{"formula": "gaseous Co(tBu-dad)", "case": "name: (1,4-di-tert-butyl-1,4-diazabutadiene)cobalt", "xc": "ωB97X-D3(BJ)", "remark": "a ground state's spin is unsure", "Co–N distance (center to ligand) [Å]": 1.967, "N–Co–N interatomic angle [°]": 88}
{"formula": "gas-phase ligand substitution of Co(CH₂CHCH₂)(CO)₃ with SiH₃N(CH₃)₂, giving Co(N(CH₃)₂)(CO)₃ and releasing SiH₃CH₂CHCH₂", "xc": "ωB97X-D3(BJ)", "remark": "a ground state's spin is unsure", "length of the newly formed Co–N bond in the first product [Å]": 1.85, "Mayer bond order between the newly bonded Co and N atoms in the first product": 0.86, "Co Hirshfeld charge (first product) [e]": 0.07}
{"formula": "gas-phase reaction CoCp2 + Si(NH2)4 → Co(NHSi(NH2)3)Cp + CpH", "case": "second reactant: a molecular model of an amino group; surface modeled: silicon nitride", "xc": "ωB97X-D3(BJ)", "remark": "the new group bends back onto the metal, which a surface may not allow; a ground state's spin is unsure", "length of the newly formed Co–N bond in the first product [Å]": 1.91, "Mayer bond order between the newly bonded Co and N atoms in the first product": 0.73, "Co Hirshfeld charge (first product) [e]": 0.31}